DFT results

We ran PET-OMat-S (machine-learned potential) on Ir₇Al₃ (space group C2/m, #12) (+1% biaxial strain parallel to (010)) and found that its energy relative to the unstrained structure is 2.821 meV atom⁻¹ and its mean in-plane stress (negative in compression) is 3.054 GPa.

We ran r2SCAN on Sr₃FeBi₂O₉ (space group P3̄m1, #164) and found that its DOS within ~0.4 eV of EF is 0.074 states/eV per atom, its spin polarization ratio near the Fermi energy is -28.31 % and its highest spin magnetic moment among all atomic sites is 3.864 μB.

We ran PBEsol on ordered CdSe₀.₅Te₀.₅ (space group P3m1, #156) (+3% shear, axes [0001] and [112̄0]) and found that its theoretical bandgap energy is 0.15 eV.

We ran r2SCAN on TiSn₃S₇Se (space group R3m, #160) (-1% strain applied along the [0001] axis) and found that its volume per atom is 23.2 Å^3/atom.